bare W(110) versus amorphous SiO2 with 4.1 OH per nm², initial uptake of HfI4 after the inhibitor butanal (100 Pa; a layer with a one-molecule gap in each cell wherever it stays), precursor at 10 Pa by transition-state theory on optB88-vdW//r2SCAN+rVV10 (no better than guessing on published processes) (remark: r2SCAN+rVV10 missed its lab check on sticking probabilities; first steps on ideal surfaces, not a film's selectivity; one patch of a glass that a learned potential made; the reference surface relaxed to a lower form; the slab has a lower form; this approach missed its lab check on selectivity; uptake on W(110) may be too low) => log10 of the W(110)/SiO2 uptake rate ratio at 150 °C 0.0